Relaxed structures from a DFT study of a free-standing (210) film of 8 cation layers cut from antipolar orthorhombic (Pbca) ZrO2; indexed on a 10.1 × 5.3 × 5.1 Å cell, with 6 H2O taken up on each face per 74 Å² cell

They can include metastable forms, forms that only their symmetry keeps from distorting, and reference structures, such as a clean host or a free molecule. Many lattices were held, and may come from another functional. Learned potentials proposed many of the starting structures, and made any amorphous part.

A film (24 H, 76 O and 32 Zr atoms), relaxed in r2SCAN+rVV10:
132
Lattice="5.0853 0 0 0 14.5656 0 0 0 31.9" pbc="T T F"
O 3.862 10.519 7.011
H 4.309 11.381 7.036
H 1.988 1.929 7.1
H 1.613 9.212 7.055
H 0.308 13.473 7.083
H 4.584 9.884 7.225
H 1.264 6.95 7.426
O 1.643 1.307 7.744
O 1.574 6.084 7.742
O 0.952 8.881 7.675
H 2.218 14.33 7.657
H 3.427 13.254 7.801
O 2.413 13.351 7.769
O 4.935 13.169 7.873
H 3.102 10.813 8.407
H 4.38 3.634 8.546
H 4.377 0.362 8.624
H 3.377 7.729 8.552
O 5.075 3.729 9.209
O 2.554 10.992 9.234
O 3.242 8.285 9.329
O 4.391 1.008 9.35
O 2.497 3.555 9.513
Zr 1.171 12.663 9.493
Zr 1.408 5.388 9.568
O 0.078 10.863 9.59
Zr 1.311 1.871 9.704
Zr 1.23 9.171 9.701
O 0.604 7.231 10.159
O 1.867 14.514 10.212
O 3.203 5.748 10.534
O 4.435 13.044 10.572
Zr 3.818 3.754 11.145
Zr 3.801 11.062 11.125
Zr 3.779 0.245 11.294
Zr 3.846 7.546 11.294
O 0 2.008 11.481
O 2.551 2.041 11.513
O 0.593 4.785 11.489
O 2.521 9.278 11.458
O 5.052 9.308 11.525
O 1.918 12.083 11.461
O 2.517 7.161 12.928
O 0.009 14.449 12.942
O 3.16 4.381 12.968
O 5.059 7.058 13.028
O 4.45 11.662 12.975
O 2.552 14.344 13.032
Zr 1.283 1.61 13.197
Zr 1.245 8.897 13.192
Zr 1.262 5.376 13.33
Zr 1.262 12.654 13.308
O 0.627 3.425 13.88
O 1.906 10.708 13.867
O 3.187 1.921 14.232
O 4.431 9.203 14.235
Zr 3.784 7.253 14.782
Zr 3.829 14.529 14.781
Zr 3.818 3.741 14.911
Zr 3.798 11.027 14.914
O 0.651 0.97 15.131
O 0 5.562 15.089
O 1.879 8.255 15.127
O 2.527 12.842 15.088
O 2.541 5.477 15.161
O 5.073 12.761 15.163
O 3.193 0.578 16.624
O 2.526 3.353 16.581
O 4.423 7.864 16.618
O 5.084 10.642 16.593
O 5.07 3.267 16.655
O 2.546 10.559 16.662
Zr 1.254 5.094 16.839
Zr 1.277 12.372 16.831
Zr 1.285 1.577 16.97
Zr 1.244 8.874 16.97
O 1.885 6.916 17.515
O 0.643 14.192 17.521
O 4.441 5.408 17.857
O 3.169 12.689 17.883
Zr 3.803 3.455 18.404
Zr 3.809 10.746 18.447
Zr 3.791 7.223 18.551
Zr 3.823 14.5 18.561
O 0.008 1.767 18.722
O 2.521 9.061 18.719
O 2.551 1.67 18.818
O 1.914 4.455 18.776
O 5.064 8.954 18.811
O 0.631 11.737 18.779
O 4.485 4.036 20.236
O 2.526 6.802 20.235
O 0.009 14.075 20.239
O 5.077 6.82 20.253
O 3.171 11.343 20.303
O 2.546 14.12 20.289
Zr 1.225 1.281 20.452
Zr 1.295 8.579 20.458
Zr 1.256 5.089 20.613
Zr 1.267 12.338 20.616
O 1.87 3.076 21.206
O 0.648 10.367 21.175
O 3.211 8.889 21.532
O 4.458 1.598 21.586
Zr 3.681 3.458 22.13
Zr 3.772 6.947 22.054
Zr 3.849 14.233 22.075
O 2.597 5.265 22.197
O 5.008 12.548 22.224
Zr 3.924 10.703 22.268
O 1.827 0.526 22.406
O 0.677 7.828 22.389
O 0.005 5.089 22.497
O 2.519 12.385 22.561
H 0.677 8.485 23.112
H 1.542 0.921 23.237
H 1.8 12.44 23.205
H 0.574 4.99 23.307
O 0.184 10.12 23.815
O 4.166 0.183 24.028
O 3.382 7.485 23.998
O 2.701 10.04 24.01
H 1.683 10.126 23.952
O 3.613 2.899 24.071
H 2.889 9.056 24.113
H 3.799 1.96 24.288
H 2.87 6.88 24.543
H 1.962 3.718 24.659
O 1.164 4.274 24.749
H 4.84 9.963 24.661
H 4.338 14.134 24.743
H 0.414 3.675 24.889

A film (24 H, 76 O and 32 Zr atoms), relaxed in r2SCAN+rVV10:
132
Lattice="5.0853 0 0 0 14.5656 0 0 0 31.7" pbc="T T F"
H 1.614 9.213 7.026
O 3.865 10.524 6.984
H 4.315 11.385 7.013
H 1.988 1.932 7.073
H 0.319 13.47 7.057
H 4.585 9.886 7.197
H 1.267 6.948 7.403
O 0.954 8.882 7.646
H 2.228 14.331 7.635
O 1.65 1.308 7.72
O 1.578 6.083 7.722
O 2.423 13.353 7.749
O 4.944 13.165 7.845
H 3.436 13.255 7.778
H 3.105 10.816 8.382
H 4.382 3.637 8.525
H 3.378 7.728 8.525
H 4.38 0.365 8.598
O 5.078 3.731 9.187
O 2.557 10.993 9.209
O 4.395 1.009 9.325
O 3.245 8.285 9.301
O 2.501 3.557 9.489
Zr 1.411 5.389 9.548
Zr 1.177 12.666 9.471
O 0.082 10.866 9.565
Zr 1.314 1.874 9.678
Zr 1.233 9.173 9.671
O 0.607 7.233 10.134
O 1.871 14.518 10.187
O 3.208 5.749 10.511
O 4.439 13.047 10.547
Zr 3.821 3.754 11.124
Zr 3.804 11.064 11.098
Zr 3.782 0.247 11.269
Zr 3.847 7.549 11.266
O 2.523 9.28 11.43
O 1.922 12.087 11.437
O 0.002 2.009 11.457
O 2.553 2.042 11.489
O 0.596 4.785 11.466
O 5.054 9.31 11.497
O 3.162 4.382 12.945
O 2.518 7.163 12.901
O 0.011 14.451 12.919
O 5.061 7.059 13.001
O 4.453 11.664 12.95
O 2.554 14.347 13.009
Zr 1.284 1.612 13.173
Zr 1.246 8.898 13.163
Zr 1.264 5.378 13.306
Zr 1.264 12.657 13.285
O 1.908 10.709 13.84
O 0.628 3.428 13.857
O 3.186 1.924 14.211
O 4.431 9.203 14.208
Zr 3.785 7.256 14.754
Zr 3.83 14.531 14.759
Zr 3.819 3.742 14.89
Zr 3.799 11.03 14.887
O 0.652 0.975 15.108
O 2.543 5.478 15.136
O 0.001 5.565 15.067
O 1.879 8.254 15.1
O 2.529 12.843 15.064
O 5.074 12.763 15.139
O 3.194 0.583 16.601
O 5.072 3.272 16.634
O 2.531 3.359 16.565
O 4.422 7.861 16.593
O -0.001 10.639 16.562
O 2.546 10.559 16.637
Zr 1.254 5.095 16.81
Zr 1.275 12.373 16.813
Zr 1.288 1.582 16.947
Zr 1.243 8.872 16.942
O 1.887 6.913 17.489
O 0.642 14.199 17.492
O 4.445 5.409 17.844
O 3.165 12.693 17.861
Zr 3.809 3.459 18.395
Zr 3.809 10.745 18.415
Zr 3.789 7.224 18.527
Zr 3.826 14.504 18.537
O 0.012 1.778 18.7
O 2.519 9.055 18.692
O 2.555 1.674 18.799
O 1.91 4.453 18.756
O 5.063 8.951 18.782
O 0.619 11.739 18.75
O 4.476 4.052 20.235
O 2.52 6.793 20.212
O 5.071 6.827 20.243
O 0.019 14.092 20.204
O 3.15 11.316 20.263
O 2.55 14.123 20.271
Zr 1.225 1.288 20.435
Zr 1.291 8.588 20.432
Zr 1.252 5.082 20.577
Zr 1.268 12.338 20.602
O 1.865 3.087 21.191
O 0.633 10.355 21.153
O 3.201 8.884 21.512
O 4.465 1.603 21.566
Zr 3.758 6.962 22.022
Zr 3.839 14.23 22.029
O 4.99 12.536 22.136
Zr 3.661 3.448 22.153
O 2.571 5.279 22.212
Zr 3.895 10.736 22.229
O 1.827 0.55 22.4
O 0.677 7.828 22.376
O 5.08 5.106 22.514
O 2.515 12.408 22.492
H 0.69 8.474 23.101
H 1.693 1.107 23.176
H 0.69 5.2 23.177
H 1.966 12.585 23.319
H 1.636 10.145 23.923
O 0.128 10.234 23.854
O 3.5 2.753 23.979
O 3.424 7.526 23.98
O 2.649 10.047 23.951
H 2.845 9.069 24.065
O 4.117 14.519 24.054
H 3.809 1.887 24.297
H 0.484 13.514 24.503
H 3.078 6.903 24.624
H 4.753 9.929 24.642
H 0.755 12.014 24.686
O 1.204 12.876 24.716
H 3.457 14.188 24.675

A film (24 H, 76 O and 32 Zr atoms), relaxed in r2SCAN+rVV10:
132
Lattice="5.0853 0 0 0 14.5656 0 0 0 32.4" pbc="T T F"
H 3.398 11.664 6.984
O 4.023 11.317 7.628
H 1.884 1.975 7.698
H 2.285 6.153 7.756
H 4.686 12.031 7.764
H 0.209 9.286 7.963
H 1.124 14.091 8.07
H 0.33 7.077 8.314
O 1.564 1.37 8.37
O 0.151 6.091 8.412
O 0.798 8.673 8.424
O 0.882 13.192 8.367
H 4.219 5.997 8.466
O 2.719 5.999 8.601
H 3.139 11.033 9.113
H 4.143 0.553 9.193
H 4.348 3.668 9.203
H 3.21 7.625 9.306
O 5.057 3.729 9.856
O 2.555 11.032 9.913
O 4.371 1.011 10.009
O 3.211 8.286 10.025
O 2.463 3.56 10.184
Zr 1.377 5.409 10.15
O 0.058 10.852 10.243
Zr 1.307 1.872 10.331
Zr 1.136 12.656 10.291
Zr 1.225 9.166 10.368
O 1.925 14.507 10.821
O 0.664 7.222 10.886
O 3.185 5.744 11.24
O 4.421 13.036 11.234
Zr 3.807 3.77 11.794
Zr 3.798 11.026 11.82
Zr 3.771 0.265 11.97
Zr 3.835 7.533 11.96
O 0.005 1.99 12.124
O 0.626 4.768 12.11
O 2.551 2.033 12.173
O 2.535 9.292 12.169
O 5.067 9.306 12.188
O 1.945 12.071 12.19
O 3.172 4.371 13.633
O 2.52 7.157 13.606
O 0.01 14.444 13.606
O 5.062 7.05 13.697
O 4.461 11.654 13.653
O 2.552 14.344 13.698
Zr 1.282 1.61 13.854
Zr 1.248 8.889 13.869
Zr 1.266 5.366 13.965
Zr 1.263 12.655 14.021
O 0.626 3.422 14.529
O 1.901 10.703 14.569
O 3.187 1.918 14.898
O 4.43 9.196 14.906
Zr 3.787 7.24 15.448
Zr 3.83 14.535 15.454
Zr 3.82 3.739 15.577
Zr 3.798 11.016 15.592
O 0.654 0.971 15.796
O 2.541 5.468 15.818
O 0.005 5.551 15.75
O 1.883 8.247 15.802
O 2.531 12.847 15.771
O 5.071 12.759 15.846
O 3.198 0.582 17.295
O 5.074 3.265 17.322
O 2.532 3.354 17.254
O 4.427 7.851 17.288
O 0 10.631 17.263
O 2.547 10.555 17.342
Zr 1.255 5.089 17.494
Zr 1.275 12.366 17.518
Zr 1.289 1.578 17.642
Zr 1.245 8.864 17.642
O 1.891 6.903 18.183
O 0.645 14.196 18.188
O 4.448 5.402 18.534
O 3.166 12.689 18.561
Zr 3.81 3.456 19.085
Zr 3.81 10.739 19.117
Zr 3.791 7.216 19.221
Zr 3.828 14.5 19.233
O 0.013 1.775 19.393
O 1.912 4.447 19.447
O 2.521 9.046 19.39
O 2.555 1.669 19.492
O 5.064 8.945 19.479
O 0.62 11.735 19.45
O 4.477 4.047 20.927
O 2.522 6.787 20.907
O 5.074 6.821 20.937
O 0.02 14.087 20.899
O 3.15 11.311 20.963
O 2.551 14.12 20.966
Zr 1.226 1.285 21.129
Zr 1.293 8.583 21.129
Zr 1.255 5.075 21.269
Zr 1.27 12.335 21.302
O 1.867 3.082 21.887
O 0.633 10.351 21.85
O 3.204 8.879 22.208
O 4.466 1.598 22.259
Zr 3.761 6.956 22.714
Zr 3.841 14.226 22.723
Zr 3.666 3.445 22.847
O 4.991 12.532 22.833
O 2.574 5.273 22.907
Zr 3.897 10.731 22.927
O 1.829 0.547 23.095
O 0.678 7.823 23.071
O 5.083 5.102 23.205
O 2.516 12.405 23.19
H 0.69 8.468 23.797
H 1.692 1.102 23.872
H 0.694 5.196 23.868
H 1.968 12.582 24.017
O 2.65 10.041 24.647
H 1.637 10.139 24.618
O 0.129 10.228 24.551
O 3.518 2.751 24.674
O 3.425 7.521 24.673
O 4.121 14.518 24.749
H 2.846 9.062 24.759
H 3.824 1.884 24.99
H 0.486 13.513 25.201
H 3.079 6.898 25.315
H 4.753 9.922 25.339
H 0.759 12.015 25.391
O 1.207 12.877 25.416
H 3.459 14.191 25.37

A film (24 H, 76 O and 32 Zr atoms), relaxed in r2SCAN+rVV10:
132
Lattice="5.0853 0 0 0 14.5656 0 0 0 31.8" pbc="T T F"
H 3.075 5.062 7.045
H 0.914 9.052 6.987
O 3.959 4.673 7.069
H 0.318 13.382 7.117
H 2.285 1.92 7.254
H 0.271 5.548 7.257
O 1.106 5.963 7.626
H 0.985 6.981 7.581
H 2.257 14.339 7.689
O 1.724 1.337 7.775
O 0.784 8.511 7.77
H 3.45 13.239 7.826
O 2.437 13.353 7.781
H 4.007 4.16 7.904
O 4.958 13.221 7.954
H 3.673 8.032 8.516
H 4.446 0.3 8.655
H 4.235 10.854 8.694
O 3.227 8.249 9.341
O 4.963 10.788 9.335
O 4.424 0.966 9.368
O 0.056 3.727 9.394
O 2.405 10.976 9.357
O 2.538 3.595 9.492
Zr 1.222 12.696 9.523
Zr 1.284 1.951 9.691
Zr 1.294 9.194 9.694
Zr 1.33 5.304 9.751
O 0.634 7.234 10.185
O 1.878 14.499 10.238
O 3.196 5.749 10.591
O 4.414 12.984 10.581
Zr 3.851 3.72 11.108
Zr 3.707 11.077 11.164
Zr 3.774 0.24 11.287
Zr 3.884 7.535 11.309
O 2.545 2.049 11.492
O 5.079 1.986 11.531
O 2.547 9.231 11.501
O 0.015 9.4 11.458
O 1.847 12.069 11.529
O 0.606 4.834 11.591
O 3.183 4.376 12.999
O 0.008 7.088 13.04
O 2.553 7.16 12.968
O 4.392 11.678 13.002
O 5.08 14.436 12.961
O 2.541 14.348 13.05
Zr 1.283 1.609 13.21
Zr 1.259 8.901 13.212
Zr 1.317 5.395 13.412
Zr 1.235 12.683 13.37
O 0.657 3.43 13.925
O 1.883 10.71 13.898
O 3.194 1.917 14.246
O 4.423 9.21 14.228
Zr 3.806 7.264 14.799
Zr 3.82 14.535 14.804
Zr 3.83 3.737 14.913
Zr 3.792 11.035 14.925
O 0.654 0.964 15.147
O 0.018 5.581 15.12
O 1.873 8.242 15.146
O 2.521 12.846 15.116
O 2.57 5.488 15.215
O 5.065 12.763 15.2
O 2.522 3.352 16.598
O 0.027 10.627 16.583
O 3.197 0.586 16.652
O 5.064 3.27 16.683
O 4.416 7.873 16.652
O 2.561 10.535 16.678
Zr 1.25 5.081 16.873
Zr 1.287 12.378 16.885
Zr 1.278 1.581 16.995
Zr 1.263 8.852 16.999
O 1.88 6.906 17.57
O 0.652 14.198 17.553
O 4.426 5.406 17.9
O 3.2 12.686 17.873
Zr 3.778 3.433 18.429
Zr 3.86 10.72 18.386
Zr 3.802 7.213 18.586
Zr 3.825 14.506 18.588
O 5.084 1.767 18.748
O 2.538 1.68 18.838
O 1.849 4.437 18.795
O 0.011 8.955 18.829
O 2.551 9.028 18.758
O 0.641 11.738 18.799
O 3.15 11.281 20.207
O 4.391 4.046 20.269
O 2.558 6.716 20.34
O 0.005 6.884 20.297
O 0.002 14.065 20.306
O 2.536 14.13 20.268
Zr 1.232 1.309 20.512
Zr 1.343 8.579 20.488
Zr 1.165 5.038 20.635
Zr 1.309 12.394 20.69
O 1.872 3.131 21.217
O 0.654 10.365 21.208
O 4.422 1.616 21.56
O 3.177 8.881 21.614
Zr 3.874 10.812 22.047
Zr 3.837 6.923 22.104
Zr 3.828 14.164 22.108
Zr 3.765 3.419 22.275
O 5.081 12.52 22.306
O 1.883 0.583 22.431
O 4.949 5.139 22.441
O 2.6 12.388 22.405
O 2.421 5.327 22.464
O 0.688 7.864 22.455
H 1.905 1.25 23.144
H 1.694 5.263 23.105
H 1.123 8.094 23.283
O 2.417 2.895 23.845
H 1.48 11.966 23.895
O 4.273 0.211 24.023
O 4.982 2.762 24.016
H 0.909 2.877 23.972
O 3.339 7.605 24.031
H 4.802 1.776 24.108
H 3.532 9.136 24.22
O 3.65 10.154 24.172
H 2.818 10.572 24.545
H 4.839 14.196 24.54
H 2.863 2.736 24.682
O 1.426 11.46 24.734
H 3.475 7.064 24.813
H 0.542 11.072 24.756

A film (24 H, 76 O and 32 Zr atoms), relaxed in r2SCAN+rVV10:
132
Lattice="5.0853 0 0 0 14.5656 0 0 0 31.9" pbc="T T F"
H 1.115 1.591 7.016
H 2.135 6.104 7.138
H 0.266 13.378 7.139
H 0.331 9.302 7.199
H 0.177 6.972 7.674
H 2.227 14.233 7.692
O 1.647 1.309 7.764
H 4.144 5.856 7.804
O 0.056 5.986 7.752
O 2.409 13.262 7.804
O 0.399 8.64 7.894
H 3.427 13.159 7.863
O 2.598 6.013 7.977
O 4.92 13.28 7.992
H 2.932 7.307 8.578
H 3.942 8.555 8.578
H 4.419 0.248 8.689
H 3.307 3.519 8.695
O 3.175 8.174 9.103
O 4.349 0.967 9.359
O 2.597 3.527 9.357
O 0.067 3.688 9.395
O 2.438 10.932 9.373
O 5.035 10.857 9.54
Zr 1.169 12.601 9.534
Zr 1.249 5.368 9.576
Zr 1.209 1.854 9.694
Zr 1.217 9.314 9.76
O 0.623 7.229 10.188
O 1.824 14.502 10.25
O 3.162 5.735 10.584
O 4.392 13.031 10.627
Zr 3.729 11.071 11.12
Zr 3.873 3.755 11.166
Zr 3.717 0.232 11.3
Zr 3.877 7.481 11.359
O 5.033 1.972 11.537
O 2.49 2.119 11.465
O 0.649 4.816 11.544
O 2.548 9.183 11.474
O 5.06 9.325 11.519
O 1.865 12.087 11.538
O 3.217 4.396 13.01
O 2.535 7.143 12.99
O 5.069 7.052 13.046
O 4.411 11.649 13.016
O 5.051 14.433 12.976
O 2.508 14.363 13.053
Zr 1.257 1.6 13.21
Zr 1.253 8.889 13.226
Zr 1.303 5.376 13.391
Zr 1.211 12.659 13.359
O 0.651 3.427 13.912
O 1.887 10.69 13.896
O 3.179 1.924 14.24
O 4.425 9.186 14.252
Zr 3.793 7.254 14.83
Zr 3.803 14.52 14.789
Zr 3.83 3.729 14.935
Zr 3.783 11.022 14.934
O 0.635 0.973 15.15
O 0.019 5.569 15.126
O 2.501 12.838 15.11
O 2.563 5.467 15.212
O 1.87 8.241 15.162
O 5.044 12.758 15.216
O 3.188 0.581 16.64
O 2.527 3.347 16.612
O 0 10.619 16.606
O 5.071 3.266 16.689
O 4.415 7.863 16.666
O 2.542 10.543 16.694
Zr 1.256 5.09 16.877
Zr 1.264 12.353 16.884
Zr 1.278 1.572 16.989
Zr 1.247 8.865 17.018
O 1.887 6.908 17.55
O 0.646 14.195 17.551
O 4.445 5.403 17.904
O 3.179 12.68 17.893
Zr 3.792 3.448 18.425
Zr 3.821 10.731 18.458
Zr 3.781 7.218 18.598
Zr 3.816 14.495 18.554
O 2.541 1.673 18.831
O 5.081 1.761 18.751
O 1.919 4.463 18.813
O 2.52 9.043 18.767
O 0.636 11.725 18.812
O 5.064 8.944 18.856
O 4.483 4.023 20.272
O 2.504 6.817 20.285
O 5.052 6.828 20.313
O 3.147 11.263 20.295
O 5.077 14.038 20.275
O 2.534 14.131 20.269
Zr 1.212 1.278 20.472
Zr 1.281 8.593 20.523
Zr 1.248 5.093 20.651
Zr 1.28 12.323 20.726
O 1.883 3.071 21.199
O 0.598 10.367 21.245
O 4.475 1.578 21.634
O 3.115 8.888 21.714
Zr 3.807 14.13 22.002
Zr 3.69 3.429 22.115
Zr 3.749 6.936 22.1
O 2.593 5.232 22.218
Zr 3.837 10.784 22.283
O 5.051 12.554 22.334
O 1.883 0.597 22.421
O 0.647 7.809 22.447
O 2.585 12.484 22.421
O 0.002 5.05 22.524
H 1.579 1.022 23.227
H 0.619 8.462 23.171
H 0.523 5.216 23.367
O 4.966 9.959 23.918
H 2.113 11.606 23.89
O 4.254 0.31 24.095
O 3.658 2.757 24.087
O 3.458 7.145 24.128
H 1.421 10.26 24.066
O 2.343 10.679 24.119
H 4.009 1.312 24.22
H 3.553 8.044 24.46
H 1.846 6.321 24.601
O 1.045 5.794 24.815
H 4.52 10.056 24.765
H 3.601 3.31 24.87
H 0.31 6.425 24.869
H 4.008 14.386 24.884

A film (24 H, 76 O and 32 Zr atoms), relaxed in r2SCAN+rVV10:
132
Lattice="5.0853 0 0 0 14.5656 0 0 0 32.8" pbc="T T F"
H 2.398 10.439 7.014
O 2.995 11.143 7.296
H 1.696 1.77 7.503
H 2.232 6.08 7.623
H 2.082 12.606 7.617
H 0.107 9.236 7.899
H 1.706 14.201 8.045
H 0.297 7.064 8.187
O 1.526 13.213 8.174
O 1.801 1.219 8.283
H 4.188 5.972 8.324
O 0.116 6.086 8.276
O 0.837 8.713 8.253
H 3.054 10.99 8.271
O 2.678 5.941 8.463
H 3.963 0.739 9.027
H 3.4 3.564 9.209
H 3.158 7.552 9.175
O 2.666 3.503 9.844
O 4.403 0.965 9.854
O 0.14 3.692 9.865
O 3.197 8.243 9.867
O 2.482 10.992 9.918
Zr 1.323 5.405 10.035
O 0.001 10.869 10.024
Zr 1.256 1.896 10.197
Zr 1.247 9.227 10.221
Zr 1.201 12.581 10.252
O 0.654 7.211 10.739
O 1.9 14.512 10.705
O 3.208 5.697 11.092
O 4.426 13.03 11.107
Zr 3.772 11.004 11.624
Zr 3.922 3.785 11.676
Zr 3.744 0.249 11.822
Zr 3.848 7.517 11.8
O 5.081 1.948 12.014
O 2.528 2.114 11.966
O 0.696 4.784 12.037
O 2.544 9.258 12.042
O 5.076 9.32 12.014
O 1.932 12.115 12.099
O 3.24 4.392 13.514
O 2.545 7.147 13.472
O 4.447 11.653 13.513
O 5.076 14.439 13.482
O 5.084 7.054 13.558
O 2.536 14.37 13.555
Zr 1.282 1.614 13.724
Zr 1.256 8.887 13.725
Zr 1.308 5.389 13.879
Zr 1.229 12.677 13.923
O 0.661 3.426 14.412
O 1.889 10.704 14.433
O 3.2 1.927 14.742
O 4.429 9.19 14.76
Zr 3.808 7.244 15.308
Zr 3.824 14.545 15.317
Zr 3.837 3.741 15.446
Zr 3.8 11.022 15.42
O 0.022 5.561 15.631
O 2.526 12.856 15.628
O 0.662 0.971 15.658
O 2.565 5.473 15.711
O 1.881 8.227 15.66
O 5.062 12.769 15.727
O 2.526 3.352 17.115
O 0.03 10.621 17.093
O 3.209 0.597 17.162
O 5.069 3.264 17.194
O 4.428 7.853 17.166
O 2.565 10.533 17.192
Zr 1.254 5.083 17.381
Zr 1.292 12.369 17.401
Zr 1.283 1.581 17.514
Zr 1.267 8.845 17.505
O 1.89 6.898 18.083
O 0.663 14.2 18.063
O 4.43 5.399 18.413
O 3.203 12.686 18.387
Zr 3.783 3.436 18.949
Zr 3.862 10.712 18.895
Zr 3.809 7.211 19.102
Zr 3.835 14.504 19.097
O 0.007 1.77 19.266
O 1.852 4.434 19.313
O 0.015 8.951 19.341
O 2.555 9.02 19.268
O 0.645 11.736 19.306
O 2.546 1.679 19.351
O 3.16 11.276 20.719
O 4.397 4.04 20.79
O 0.01 6.877 20.812
O 0.016 14.071 20.807
O 2.547 14.133 20.778
O 2.564 6.71 20.861
Zr 1.244 1.309 21.022
Zr 1.347 8.574 21.001
Zr 1.171 5.04 21.154
Zr 1.32 12.386 21.194
O 1.885 3.127 21.735
O 0.667 10.36 21.714
O 4.438 1.614 22.086
O 3.192 8.879 22.118
Zr 3.836 6.93 22.631
Zr 3.891 10.81 22.565
Zr 3.845 14.163 22.6
Zr 3.77 3.419 22.793
O 0.006 12.521 22.795
O 2.61 12.399 22.899
O 1.895 0.581 22.955
O 4.951 5.133 22.962
O 2.426 5.322 22.985
O 0.689 7.86 22.971
H 1.934 1.27 23.648
H 1.693 5.262 23.62
H 1.128 8.091 23.797
O 2.416 2.881 24.364
O 4.978 2.734 24.549
H 0.906 2.849 24.502
O 3.29 7.612 24.543
H 2.036 12.413 24.543
O 4.254 0.105 24.571
H 4.796 1.756 24.638
O 3.561 10.188 24.646
H 3.381 9.2 24.779
H 4.987 14.149 24.923
H 2.861 2.74 25.205
H 3.009 10.798 25.202
H 3.396 7.063 25.324
O 2.101 12.272 25.519
H 2.704 12.977 25.786

A film (24 H, 76 O and 32 Zr atoms), relaxed in r2SCAN+rVV10:
132
Lattice="5.0853 0 0 0 14.5656 0 0 0 31.6" pbc="T T F"
H 2.303 6.148 7.02
H 0.239 13.43 7.021
H 2.17 1.913 7.12
H 0.369 9.196 7.122
H 0.364 7.038 7.57
H 2.178 14.321 7.569
O 1.65 1.32 7.668
H 4.233 5.977 7.73
O 0.167 6.056 7.668
O 0.89 8.603 7.669
O 2.376 13.339 7.668
H 3.395 13.261 7.73
O 2.736 5.996 7.866
O 4.892 13.279 7.866
H 4.36 3.643 8.477
H 3.269 10.927 8.478
H 4.415 0.33 8.568
H 3.213 7.613 8.568
O 5.069 3.715 9.13
O 2.559 10.998 9.13
O 4.394 1.006 9.275
O 3.234 8.288 9.275
O 2.479 3.56 9.445
Zr 1.39 5.399 9.414
O 0.065 10.843 9.446
Zr 1.153 12.682 9.414
Zr 1.307 1.876 9.636
Zr 1.236 9.159 9.637
O 0.676 7.223 10.141
O 1.868 14.505 10.14
O 3.196 5.749 10.501
O 4.432 13.032 10.501
Zr 3.814 3.775 11.063
Zr 3.814 11.058 11.064
Zr 3.786 0.255 11.218
Zr 3.843 7.538 11.218
O 0.001 2.008 11.414
O 2.556 2.038 11.435
O 0.64 4.77 11.373
O 2.542 9.291 11.414
O 5.073 9.321 11.435
O 1.903 12.053 11.373
O 3.182 4.376 12.9
O 2.528 7.159 12.862
O 4.447 11.659 12.9
O 0.015 14.442 12.862
O 5.071 7.052 12.951
O 2.558 14.335 12.951
Zr 1.287 1.607 13.12
Zr 1.256 8.89 13.12
Zr 1.274 5.365 13.233
Zr 1.27 12.648 13.233
O 0.64 3.424 13.801
O 1.904 10.707 13.801
O 3.193 1.915 14.157
O 4.436 9.198 14.157
Zr 3.794 7.242 14.704
Zr 3.836 14.525 14.704
Zr 3.827 3.735 14.844
Zr 3.802 11.018 14.844
O 0.009 5.555 15.012
O 2.535 12.838 15.012
O 0.655 0.969 15.055
O 2.548 5.47 15.082
O 1.888 8.252 15.055
O 5.082 12.753 15.082
O 3.199 0.571 16.545
O 2.539 3.352 16.518
O 4.431 7.854 16.545
O 0.005 10.635 16.518
O 5.078 3.268 16.589
O 2.552 10.551 16.588
Zr 1.26 5.087 16.756
Zr 1.284 12.37 16.756
Zr 1.293 1.58 16.896
Zr 1.251 8.863 16.896
O 1.894 6.907 17.443
O 0.651 14.19 17.443
O 4.447 5.398 17.8
O 3.183 12.681 17.8
Zr 3.813 3.457 18.367
Zr 3.817 10.74 18.367
Zr 3.799 7.216 18.481
Zr 3.831 14.499 18.481
O 0.016 1.771 18.649
O 2.528 9.053 18.649
O 2.559 1.663 18.738
O 1.905 4.446 18.7
O 5.071 8.946 18.738
O 0.64 11.729 18.7
O 4.447 4.053 20.227
O 0 6.815 20.187
O 2.531 6.785 20.166
O 3.183 11.336 20.227
O 0.014 14.068 20.166
O 2.545 14.098 20.187
Zr 1.244 1.285 20.382
Zr 1.301 8.568 20.382
Zr 1.273 5.048 20.537
Zr 1.273 12.331 20.536
O 1.891 3.074 21.1
O 0.655 10.357 21.099
O 4.412 1.6 21.459
O 3.219 8.883 21.459
Zr 3.78 6.947 21.964
Zr 3.851 14.23 21.964
Zr 3.698 3.424 22.186
O 2.609 5.262 22.155
Zr 3.933 10.707 22.186
O 5.022 12.545 22.155
O 1.854 0.535 22.325
O 0.692 7.818 22.325
O 0.018 5.108 22.471
O 2.528 12.39 22.471
H 1.874 1.211 23.032
H 0.672 8.493 23.032
H 0.727 5.179 23.123
H 1.818 12.462 23.122
O 2.352 2.826 23.734
O 0.194 10.109 23.734
O 4.199 0.22 23.931
H 0.855 2.846 23.87
O 4.921 2.767 23.932
O 3.436 7.503 23.932
O 2.71 10.05 23.931
H 1.691 10.128 23.87
H 4.724 1.785 24.03
H 2.908 9.068 24.03
H 2.917 6.91 24.481
H 4.719 14.193 24.479
H 2.785 2.675 24.58
H 4.847 9.958 24.579
